| Formula | Symmetry | System | Functional | Remark | Formation energy [eV] |
|---|---|---|---|---|---|
| SrMg2YAu4 | R-3m | neutral Au-on-Mg antisite, 32-atom cell, from the pure elements | OFR2 | doubtful: it includes the strain energy of another functional's geometry | 0.23 |
| LaNi2Al3 | P6/mmm | neutral Ni-on-Al antisite, 36-atom cell, from the pure elements | HSE06 | doubtful: it includes the strain energy of another functional's geometry | 0.93 |
| Ga3Ru2Mg3 | P-62m, no. 189 | v_Ru^{0}, vs. pure elements, 24 atoms/cell | HSE06 | doubtful: it includes the strain energy of another functional's geometry | 1.04 |
| Pd5LaCaAs2 | P4/mmm, no. 123 | As_Pd^{0} (12-fold site), vs. pure elements, 36 atoms/cell | HSE06 | doubtful: it includes the strain energy of another functional's geometry | 1.33 |
| NbMoAs3 | C2/m, no. 12 | Mo_Nb^{0}, vs. pure elements, 30 atoms/cell | MACE-MPA-0 (machine-learned potential) | - | 0.51 |
| NbTi3Zr2N6 | P3m1, no. 156 | Ti_Nb^{0}, vs. pure elements, 48 atoms/cell | PBEsol | - | -1.41 |
| CdSn3Se4 | R-3m | neutral Se vacancy (next to 3 Cd and 3 Sn), 32-atom cell, from the pure elements | HSE06 | doubtful: it includes the strain energy of another functional's geometry | 2.30 |
| SnVHf2S8 | P2/m, no. 10 | Va_S^{0} (next to 1 Hf and 2 V), vs. pure elements, 36 atoms/cell | SevenNet-0+D3(BJ) (machine-learned potential) | - | 1.65 |